tetragonal KNa₂VO₄ (I4̄2m) / DFT-r2SCAN / energy of formation -2.36 eV per atom